DFT results

DFT-r2SCAN gives cleavage on the (10-11) plane of LiNbO₃ (space group #161) (LiNbO₃ prototype, corrugated fracture plane with 0.60 Å of interlocking, O termination on both faces) (remark: this cut was chosen for its relaxed work, and a flat one may break fewer bonds) a traction at a rigid opening displacement of 1.05 Å of 23.7 GPa, a traction at a rigid opening displacement of 1.4 Å of 18.4 GPa, a traction at a rigid opening displacement of 1.9 Å of 11.3 GPa, a traction at a rigid opening displacement of 2.6 Å of 4.89 GPa and a traction at a rigid opening displacement of 3.6 Å of 1.33 GPa.
DFT-r2SCAN predicts that cleavage on the (311) plane of CeO₂ (space group #225) (fluorite structure, cleaved between atomic layers 0.82 Å apart, both surfaces O-terminated) has a traction at a rigid opening displacement of 0.15 Å of 15.9 GPa, a traction at a rigid opening displacement of 0.3 Å of 25.3 GPa, a traction at a rigid opening displacement of 0.45 Å of 30.1 GPa, a traction at a rigid opening displacement of 0.6 Å of 31.7 GPa, a traction at a rigid opening displacement of 0.64 Å of 31.8 GPa and a traction at a rigid opening displacement of 0.8 Å of 30.9 GPa.